Calculated properties

α-cristobalite SiO2(101) with a single-silanol density of 4.9 nm⁻², band of the Si-O stretch of OH bonded to Si (mixed with the bend of OH bonded to Si; motion of the slab's own bonds; 5 modes per cell) at the reacting site before the step O-SiMe3* + AlMe3 → O-AlMe2* + SiMe4 (earlier: SiMe3(NMe2) binds at O-H and loses NMe2 as HNMe2), 1.6 nm² cell by rev-vdW-DF2 (remark: not checked against measurements) → infrared intensity (per cell, field normal to the surface) 360 km/mol